First-principles data

Within HISS, a (10-11) film of Ta5Nb2Ni6 (about 8 Å thick (on the ordered crystal's own axes), with Mo for the outermost Nb) is found to have a work function of 4.54 eV.